Simulation summary

At the r2SCAN+rVV10 level, amorphous Si:H (58 at.% Si and 42 at.% H, 2.048 g/cm3) (remark: a learned potential made the glass) shows a minimum thermal conductivity at 300 K (Cahill-Pohl model) of 1.1 W m⁻¹ K⁻¹, a Cahill–Pohl κ_min(T → ∞) of 1.4 W m⁻¹ K⁻¹, a longitudinal sound velocity of 6.68 km s⁻¹ and a transverse sound velocity of 3.67 km s⁻¹.
At the r2SCAN+rVV10 level, amorphous Si–Li–O (30.2 at.% Si, 6.2 at.% Li and 63.6 at.% O) (remark: a learned potential made the glass) shows a minimum thermal conductivity at 300 K (Cahill-Pohl model) of 1.1 W m⁻¹ K⁻¹, a Cahill–Pohl κ_min(T → ∞) of 1.2 W m⁻¹ K⁻¹, a longitudinal sound velocity of 5.82 km s⁻¹ and a transverse sound velocity of 3.54 km s⁻¹.